Computed values

| formula | space group | functional | density [g cm⁻³] | energy relative to competing phases [meV atom⁻¹] |
|---|---|---|---|---|
| triclinic AgMnPO4 | P-1, No. 2 | r2SCAN+U | 4.97 | -8 |